Q: What does PBEsol give for a neutral Si vacancy (site 9 of 9) in GeSi3 in P3m1 (36-atom cell)?
A: The average outward relaxation of the first-neighbor shell around the defect is -0.574 Å and the largest displacement of a host atom is 1.981 Å.

Task: estimate the PBE result for the PdSeS (100) surface in Pca2₁, orthorhombic (5.8 Å film).
Answer: IP 5.32 eV

Q: What does HSE06@PBE give for the ZnSiO₃ (100) surface in C2/m, monoclinic (11.8 Å film)?
A: The electron affinity χ is 4.68 eV.

Task: estimate the PBEsol result for a nanosheet of ZnMg₂Cl₆.
Answer: calculated band gap 4.86 eV

Task: estimate the PW91 result for the (11-20) surface of Mg2SSe in P3m1 (6.2 Å film).
Answer: electron affinity χ 3.18 eV

Task: estimate the AM05 result for Pb₃SnSe₄ in Pm3̄m, cubic.
Answer: mean atomic volume 28.2 Å^3/atom

Task: estimate the revPBE result for Pb₄HgPt in I422, tetragonal.
Answer: density of electronic states g(E) within roughly 0.2 eV on either side of the Fermi level 0.410 states/eV per atom

Task: estimate the PBE+D3(BJ) result for neutral interstitial selenium (Seᵢ) in beta-InSe (under -4.5% of biaxial strain in the (0001) plane, 32-atom cell, In-rich).
Answer: formation enthalpy 1.19 eV

Task: estimate the PET-OMat-S (machine-learned potential) result for Si₆CN₇ in Pm, monoclinic (far pair).
Answer: pair interaction energy (negative = attractive) 0.112 eV

Task: estimate the PBEsol result for Al₂GaAs₃ in Immm, orthorhombic.
Answer: density of electronic states g(E) within roughly 0.4 eV on either side of the Fermi level 0.429 states/eV per atom, polycrystalline shear modulus in the Voigt-Reuss-Hill approximation 27.28 GPa, polycrystalline Young's modulus (Hill) 74.11 GPa and νH 0.358

Task: estimate the PW91 result for the C54-TiSi₂ (001) surface (8.5 Å film) (remark: doubtful: it includes the strain energy of another functional's geometry).
Answer: surface energy per unit area 1.83 J m⁻²

Q: What does r2SCAN give for a neutral zinc vacancy defect (Vac_Zn) in zinc-blende ZnTe (32-atom cell, Zn-rich) (remark: doubtful: it includes the strain energy of another functional's geometry)?
A: The formation enthalpy is 2.83 eV.

Q: What does LDA give for Sn₃SiGe₄ in P3m1, trigonal?
A: The density of electronic states g(E) within roughly 0.4 eV on either side of the Fermi level is 0.091 states/eV per atom.

Q: What does PBEsol give for the Ti₂WNbO₈ (001) surface in Immm, orthorhombic (10.2 Å film)?
A: The surface energy per unit area is 0.80 J m⁻².

Q: What does PBEsol give for neutral antisite lithium on the gallium sublattice (Li_Ga) in GaLiS₂ in P3m1, trigonal (36-atom cell)?
A: The average outward relaxation of the first-neighbor shell around the defect is 0.074 Å and the largest displacement of a host atom is 0.228 Å.

Q: What does LDA give for the hexagonal-diamond Ge (101̄1) surface (7.7 Å film, hydrogen-capped) (remark: doubtful: it includes the strain energy of another functional's geometry)?
A: The surface formation energy with respect to the bulk and H₂ molecules is 0.360 J m⁻².

Task: estimate the PBEsol result for Hg₂Cd₄SeS₅ in P3m1, trigonal.
Answer: mass density 5.925 g/cm3, avg. NN distance rNN 2.537 Å, lattice parameter a 4.161 Å, unit cell dimension c 20.37 Å, average distance d_avg from S to the 4 nearest atoms 2.536 Å and average distance d_avg from Se to the 4 nearest atoms 2.607 Å

Task: estimate the PET-OMat-S+D3(BJ) (machine-learned potential) result for a nanosheet of InCuP₂Se₆ in P3̄1c, trigonal (1 layer).
Answer: ΔHf -0.11 eV/atom

Task: estimate the HSE06@PBE result for the wurtzite BP (101̄0) surface (8.3 Å film).
Answer: calculated band gap 1.49 eV
In experiments on bulk BP (adamantine, F-43m), the band gap is 2.0 eV (300 K).

Task: estimate the PBE result for InAl5 in C2/m.
Answer: minimum nearest-neighbour distance 2.864 Å

Q: What does LDA give for neutral antisite zirconium on the titanium sublattice (Zr_Ti) in TiZrN₂ in P4/mmm, tetragonal (32-atom cell, from the pure elements)?
A: The formation enthalpy is -0.24 eV.

Task: estimate the PBE+D3(BJ) result for a sheet of TaWS4 in Pmma (1 layer).
Answer: avg. NN distance rNN 2.427 Å, geometric thickness (center to center of the outermost atoms) 3.145 Å, lattice parameter a 3.244 Å and lattice constant b 5.631 Å

Q: What does LDA give for the Cr₂SbTe (112̄0) surface in P6̄m2, hexagonal (4.0 Å film)?
A: The density of electronic states g(E) within roughly 0.2 eV on either side of the Fermi level is 0.598 states/eV per atom, the degree of spin polarisation around EF is 15.44 % and the maximum site-projected spin moment is 3.667 μB.

Task: estimate the r2SCAN result for the (11-20) surface of Nb2WCN2 in P3m1 (5.9 Å film) (remark: doubtful: it includes the strain energy of another functional's geometry).
Answer: surface energy per unit area 3.28 J m⁻²

Q: What does PET-OMAD-S (machine-learned potential) give for zinc-blende GaP in F-43m?
A: The ΔHf is -0.40 eV/atom.
In the lab, it shows a formation enthalpy of -103.8 kJ/mol (from red phosphorus).

Q: What does SevenNet-l3i5 (machine-learned potential) give for GeGa₂Te₄ in R3m, rhombohedral (remark: doubtful: it includes the strain energy of another functional's geometry)?
A: The ΔHf is -0.16 eV/atom.

Task: estimate the PBE+D3(BJ) result for a nanosheet of ScCl₃ in R3̄, rhombohedral (1 layer).
Answer: IP 8.14 eV

Task: estimate the optB88-vdW result for the Ir₂MgSi (110) surface in Fm3̄m, cubic (8.4 Å film).
Answer: density of electronic states g(E) within roughly 0.2 eV on either side of the Fermi level 0.473 states/eV per atom

Q: What does PBE give for the CuNa₂O₂ (010) surface in Immm, orthorhombic (9.1 Å film)?
A: The avg. NN distance rNN is 2.097 Å, the z_max − z_min of the slab's atomic positions is 6.910 Å and the minimum nearest-neighbour distance is 1.968 Å.

Q: What does PET-OMat-S (machine-learned potential) give for platinum at the ruthenium position (Pt_Ru) in B2 AlRu in Pm3̄m, cubic (1 in 16)?
A: The substitution energy is -1.42 eV.

Task: estimate the SevenNet-l3i5 (machine-learned potential) result for a neutral O interstitial in InGa4AlN6 in Cm (36-atom cell, from the pure elements) (remark: doubtful).
Answer: formation enthalpy 1.16 eV

Task: estimate the PBEsol result for the TiHfS₄ (010) surface in Pc, monoclinic (17.9 Å film) (remark: doubtful: it includes the strain energy of another functional's geometry).
Answer: surface energy per unit area 0.48 J m⁻²